Simulation summary

- titanium palladium germanide TiPdGe [P$\bar{6}$m2]: PBEsol formation energy -0.71 eV/atom
- rhodium palladium arsenide RhPdAs [P4/nmm]: SevenNet-l3i5 (machine-learned potential) lowest optical phonon at the zone centre (negative if imaginary) 39.83 cm⁻¹